Simulation summary

At the HISS level, W on Si's site near the interface of pseudomorphic Si0.75Ge0.25 on Si(001) (2.0 Å into the Si from interface 1, at a site bonded to 4 Si) (remark: one site in one model; shallow levels aren't counted) shows a stable defect charge at E_F − E_V = 0, with E_V that of Si₀.₇₅Ge₀.₂₅ of 0.00 e and a stable charge state at the CBM of Si₀.₇₅Ge₀.₂₅ of -1 e.